Computed values

Calculations on the neutral point defect Mo_W in WMoC in P-3m1 (24-atom simulation cell) with DFT-PBEsol yield a DOS within ~0.4 eV of EF of 0.490 states/eV per atom. With DFT-r2SCAN, we obtain for Mn4CuS8 in F-43m (remark: not the ground state) a DOS within ~0.4 eV of EF of 0.335 states/eV per atom, a DOS spin polarization near EF of 71.11 % and a highest spin magnetic moment among all atomic sites of 3.383 μB. Calculations on the neutral point defect Ir_i in Ir2HgO6 in P-31m (27-atom simulation cell) with v2-sregTM yield a DOS within ~0.4 eV of EF of 0.596 states/eV per atom, a DOS spin polarization near EF of 0.44 %, a total spin magnetic moment of the cell of 1.683 μB and a highest spin magnetic moment among all atomic sites of 0.174 μB. Calculations on Rh with AM05 yield a DOS within ~0.4 eV of EF of 1.438 states/eV per atom. Calculations on the point defect Ca_Mg (site 1 of 2) in SrMg2Rh in R3m (1-in-16 replacement) with DFT-PBEsol yield a DOS within ~0.4 eV of EF of 0.505 states/eV per atom. With AM05, we obtain for the neutral point defect V_Zn (8-fold site) in Sr3YZn4 in P4/mmm (32-atom simulation cell) a DOS within ~0.4 eV of EF of 0.685 states/eV per atom. Calculations on the neutral point defect C_i in Pt5Cu in P4/mmm (24-atom simulation cell) with DFT-PBEsol yield a DOS within ~0.4 eV of EF of 1.150 states/eV per atom. Calculations on PtAu2Zn in P4mm with SCAN+rVV10 yield a DOS within ~0.4 eV of EF of 0.303 states/eV per atom. Calculations on Ni3AuC in Pm-3m with optB86b-vdW yield a DOS within ~0.4 eV of EF of 0.883 states/eV per atom, a DOS spin polarization near EF of -2.83 % and a highest spin magnetic moment among all atomic sites of 0.060 μB. Calculations on ordered Hf0.5Ti1.5Pd in P4mm with rev-vdW-DF2 yield a DOS within ~0.4 eV of EF of 0.769 states/eV per atom. Calculations on the neutral point defect O_i in CaAg2Cu9 in C2/m (36-atom simulation cell) with AM05 yield a DOS within ~0.4 eV of EF of 0.303 states/eV per atom. Calculations on the point defect La_Sc in K2ScRuO6 in Fm-3m (1-in-4 replacement) with DFT-HSE06 (remark: doubtful: the cells may be in different spin or electronic states, so their differences needn't come from the stated change) yield a DOS within ~0.4 eV of EF of 0.309 states/eV per atom.